Computed values

Zr2GeN4 (Pmma) by DFT-r2SCAN → density 5.92 g/cc, cohesive energy per atom 6.15 eV per atom, density of states at the Fermi energy 0.089 per eV per atom